{"formula": "Sr2Ag2PBi", "sg": "P3m1", "case": "(11-20) surface, 6.9 Å film", "xc": "HISS", "E_vac − E_VBM [eV]": 4.33}
{"formula": "(1 1 0)-oriented NaPSe3 surface", "sg": "C2/m", "case": "film thickness 12.0 Å", "xc": "revTPSS", "E_vac − E_VBM [eV]": 5.61}
{"formula": "(1 0 0)-oriented CdHg2STe2 surface", "sg": "Imm2", "case": "film thickness 4.5 Å", "xc": "r2SCAN", "E_vac − E_VBM [eV]": 5.30}
{"formula": "(0 1 0)-oriented NbCoP surface", "sg": "Pnma", "case": "film thickness 7.1 Å", "xc": "HSE06", "E_vac − E_VBM [eV]": 4.41}
{"formula": "alpha-GaBr2", "sg": "Pnna", "case": "(001) surface, 15.0 Å film", "xc": "PBEsol", "E_vac − E_VBM [eV]": 6.54}
{"formula": "(0 1 0)-oriented Y2BiSbO8 surface", "sg": "Cmmm", "case": "film thickness 10.8 Å", "xc": "LDA", "E_vac − E_VBM [eV]": 6.93}
{"formula": "(0 1 0)-oriented SnTaNbO6 surface", "sg": "Cm", "case": "film thickness 5.8 Å", "xc": "HSEsol", "E_vac − E_VBM [eV]": 7.56}
{"formula": "(0 1 0)-oriented Sr2ZrSnO6 surface", "sg": "P2_1/c", "case": "film thickness 8.7 Å", "xc": "SG4", "E_vac − E_VBM [eV]": 5.66}
{"formula": "KSnFBr2", "sg": "P21/m", "case": "sheet, 1 layer", "xc": "HSE12s", "E_vac − E_VBM [eV]": 6.50}
{"formula": "Zr2Sn3S7Se3", "sg": "Cm", "case": "sheet, 2 layers", "xc": "HISS", "E_vac − E_VBM [eV]": 7.08}
{"formula": "(10-10)-oriented NiAs-type barium oxide surface", "sg": "P6_3/mmc", "case": "film thickness 9.7 Å", "xc": "HSE06", "E_vac − E_VBM [eV]": 2.38, "lab value": "BaO (Fm-3m): ionisation energy 5 eV (photoemission threshold)"}
{"formula": "Cs2HgF4", "sg": "I4/mmm", "case": "(001) surface, 21.4 Å film", "xc": "N12-SX", "E_vac − E_VBM [eV]": 5.76}
{"formula": "Y2GeCl2", "sg": "R-3m", "case": "sheet, 1L", "xc": "vdW-DF", "E_vac − E_VBM [eV]": 4.24}
{"formula": "Y2S2Se", "sg": "Immm", "case": "(010) surface, 10.7 Å film", "xc": "HSEsol", "E_vac − E_VBM [eV]": 6.36}
{"formula": "ZnO (zinc oxide)", "sg": "Pbca", "case": "(0 1 0) facet, film thickness 9.6 Å", "xc": "optB88-vdW", "E_vac − E_VBM [eV]": 6.08, "lab value": "ZnO (P63mc): ionisation energy 7.3 eV (n-type, depends on adsorbed gases)"}
{"formula": "SnPS3", "case": "sheet", "xc": "vdW-DF", "E_vac − E_VBM [eV]": 5.85}